DFT results

amorphous ternary oxide containing gallium and zinc in a mole ratio of 5 to 1, O atom (neighbours Ga at 1.84 Å (which has 4 O), Ga at 1.98 Å (4 O), Ga at 2.12 Å (5 O), Ga at 2.25 Å (5 O); 2.4 Å from the defect) at an O vacancy holding two H (charge 0; as two H on metals; the missing O was bonded to 3 Ga; nearest metals Ga at 1.7 Å, Ga at 1.9 Å, Ga at 2.1 Å, Zn at 2.9 Å and Ga at 3.0 Å) | r2SCAN ΔSCF (remark: not checked against measurements; a learned potential made the glass) | core-electron binding energy shift ΔCEBE of O 1s from the O mean in the defect-free film: -0.62 eV
low quartz SiO2(10-10) with 7.6 vicinal hydroxyls per nm², W atom (in F5W; bonded to 5 F, and to O of the surface) of the adsorbed product of the step O-H* + WF6 → O-WF5* + HF, adsorption density 0.76 nm⁻² | PBEsol ΔSCF on r2SCAN+rVV10 geometries (remark: not checked against measurements; the product may have lower forms; less sure, as electrons probably drifted into a level that the hole pulls down; less sure for a transition metal in a compound) | tungsten 4f7/2 core-electron binding energy shift (ΔCEBE) from W bonded to 6 F in gaseous WF6: -1.86 eV
the aqueous cleavage of the W-O bond of WO2(OH)-OWO2OH (a cluster model of WO3) by HF, 6 further explicit waters, etchant at 1 mol/L, a path on which the metal first binds the new group | PBE0-D3(BJ)/SMD//B3LYP-D4 (remark: this method missed its lab check; includes the metal's uptake of water; the metal may hold too few waters; forms with a further bridge, which can be much lower, were left out) | G(reactant complex) − G(separated reactants) at 25 °C: -38.2 kJ/mol | activation free energy ΔG‡ from the isolated reactants to TS1 at 25 °C (H transfer with formation of the W-F bond): -19.8 kJ/mol | ΔG of the first intermediate (bond unbroken, new non-aqua ligand on the metal) vs. separated reactants at 25 °C: -64.4 kJ/mol | Gibbs energy ΔG of transition state 2 (transfer of hydrogen) relative to the infinitely separated reactants at 25 °C: -25.2 kJ/mol | ΔG(separated reactants → Int2) at 25 °C, with the bond still intact and a new ligand other than water on the metal: -38.6 kJ/mol | ΔG(TS3, W–O cleavage) vs. separated reactants at 25 °C: -12.2 kJ/mol
O-vacancy defect near the interface between SiO2 and Si(001), a-SiO2 side of interface 1, d = 0.5 Å | hybrid DFT (HSE06) (remark: one site in one model; a metastable level; this method missed its lab check) | (+2/+1) charge transition level above the Si VBM: 0.20 eV
antipolar orthorhombic (Pbca) HfO2 with Mg on 3.12% of the cation sites and Ta on 6.25% of the cation sites, stress-free, one quasi-random Hf29Ta2MgO64 cell | DFT (PBEsol) (remark: not checked against measurements) | shortest cell edge in the pseudocubic setting: 4.979 Å | intermediate pseudo-cubic cell parameter: 5.038 Å | pseudocubic long-axis length: 5.207 Å
wurtzite GaN (space group P63mc), Zn on Ga's site next to Zn on Ga's site, charge 0, spin 1, about Cs symmetry, nucleus: Ga with 4 N at 1.93 to 1.95 Å, 1.93 Å from the atom with the most spin | hybrid DFT (HSE06) (remark: probably depends on the cell's size; the isotropic part lacks core polarization) | gallium-69 contact hyperfine constant: -55.1 MHz | Ga-69 dipolar hyperfine constant A_dip (A∥ = A_iso + 2A_dip): -0.62 MHz
amorphous ternary oxide containing indium and gallium in a mole ratio of 1 to 5, O atom (bonded to 2 In and 1 Ga; 3.79 Å from the defect) at interstitial H (charge -1; as H on metal; nearest metals Ga at 1.5 Å, Ga at 2.2 Å, Ga at 2.6 Å, Ga at 3.2 Å and Ga at 3.3 Å) | DFT (r2SCAN) (remark: such values missed their lab check; a learned potential made the glass; usually not the lowest form at this charge; the sign means little, as η is near 1) | nuclear quadrupole coupling constant C_Q of ¹⁷O: -3.86 MHz | quadrupolar asymmetry: 0.95
hafnon (hafnium silicate), F–N defect pair (F_O–N_O), charge +1, spin 1/2, about Cs symmetry, nucleus: F with 1 Si at 1.66 Å and 2 Hf at 2.31 to 2.61 Å, part of the defect, 2.58 Å from the atom with the most spin | r2SCAN on HSE06 geometries (remark: in a test radical the isotropic part was over 25% off the all-electron value) | ¹⁹F isotropic hfc constant: -18.2 MHz | anisotropic ¹⁹F hyperfine constant b (A∥ = a + 2b): 1.84 MHz
diamond cubic Si (space group Fd-3m), Ga on Si's site next to Se on Si's site, net spin 0 μB at charge +1 and 1 μB at charge 0 | HISS | configuration coordinate displacement ΔQ for the +1/0 transition: 0.83 amu^½ Å | maximum atomic displacement between charge states +1 and 0: 0.06 Å
bixbyite indium oxide (space group Ia-3, #206), Mg–Zn defect pair (Mg_In–Zn_In), charge -1, spin 1/2, on the In site with 6 O at a mean 2.18 Å and the In site with 6 O at a mean 2.19 Å, about C1 symmetry, nucleus: In with 6 O at 2.13 to 2.25 Å, 4.8 Å from the atom with the most spin | r2SCAN on HSE06 geometries (remark: this charge is never the stable one; the isotropic part lacks core polarization) | isotropic hyperfine coupling constant a_iso for ¹¹⁵In: -33.0 MHz | axial hyperfine parameter b for indium-115 (with A∥ = a + 2b): 1.70 MHz
amorphous indium gallium zinc oxide with an atomic ratio of In:Ga:Zn = 5:1:3, O atom (bonded to 3 In and 1 Zn; 2.80 Å from the defect) at an O vacancy holding one H (charge -1; as H on metal; the missing O was bonded to 3 In and 1 Zn; nearest metals In at 2.0 Å, In at 2.0 Å, Zn at 2.3 Å, In at 2.5 Å and In at 3.7 Å) | DFT (r2SCAN) (remark: not checked against measurements; a learned potential made the glass; it may ionize in a larger cell; metals trap two of the electrons, and in HSE06 such forms are almost never as stable as charge +1; without the cell's charged background, about 0.2 eV higher per unit of positive charge; with the core hole its sign may differ) | O 1s XPS binding energy shift (initial-state approximation) referenced to the mean of all O sites in the defect-free film: -0.08 eV | initial-state contribution to the O 1s binding energy shift, referenced to the same atom with no defect present: 0.03 eV
the Σ5 (310)[001] symmetric tilt grain boundary in CsCl-type NiAl, pulled along its normal at 0 K with the lateral lattice held, 112-site bicrystal 5.7 Å across at its narrowest with boundaries 13 Å apart, 450 eV cutoff, strain counted from the clean bicrystal's length, tension positive | RPBE | stress along the loading direction at 15.75% strain: 12.3 GPa | stress along the loading direction at 16.5% strain: 12.8 GPa
hexagonal lanthanum oxide (space group P-3m1, #164), C on the O site, charge 0, spin 1, on the O site with 6 La at a mean 2.73 Å, about C2h symmetry, nucleus: O with 4 La at 2.34 to 2.44 Å, 5.08 Å from the atom with the most spin, mean of 2 alike | hybrid DFT (HSE06) | ¹⁷O principal hyperfine coupling constant (smallest in magnitude): -0.75 MHz | ¹⁷O A-tensor eigenvalue of intermediate magnitude: -0.79 MHz | ¹⁷O principal hyperfine coupling constant (largest in magnitude): -2.36 MHz | core-polarisation term of the isotropic ¹⁷O HFCC: 0.39 MHz
*SiHOC(CF3)(CHC(CF3)(O)) dissociation to *hfac + *SiH on Rh(100), hfac: hexafluoroacetylacetonate | harmonic transition-state theory on optB88-vdW//rev-vdW-DF2 (remark: the same calculation in rev-vdW-DF2 missed its lab check on barriers) | base-10 logarithm of the forward reaction rate constant in s⁻¹ at 200 °C: 9.8 | base-10 logarithm of the forward reaction rate constant in s⁻¹ at 300 °C: 10.3 | base-10 logarithm of the forward reaction rate constant in s⁻¹ at 400 °C: 10.7 | log10 of the reverse rate coefficient in s⁻¹ per surface site at 300 °C, for unit coverages of the reacting species: 6.3
the aqueous cleavage of the Ge-O bond of GeH(SiH3)2-OH (a cluster model of SiGe) by acid hydrolysis with H3O⁺, 3 further explicit waters, etchant at 1 mol/L, associative path | PBE0-D3(BJ)/SMD//B3LYP-D4 (remark: this method missed its lab check; the change with temperature is unreliable) | log₁₀(k_TST/s⁻¹) per bond (80 °C, [etchant] = 1 M): 7.4 | log₁₀(k_TST/s⁻¹) per bond (160 °C, [etchant] = 1 M): 6.9
hydroxylated bixbyite Y2O3(111), with 3.1 bridging OH per nm², Cl atom (in Cl3Hf; bonded to Hf, and to Y of the surface; one of 2 alike) of reacted HfCl4 (split into Cl3Hf (on O and Y) and Cl (on Y)), coverage 0.52 per nm² | r2SCAN+rVV10 (remark: other products may be lower) | internuclear distance of the chlorine-hafnium bond: 2.54 Å | r(Cl_ads–Y_surf): 2.90 Å | z − z(top heavy atom of the adsorbate-free surface): 1.7 Å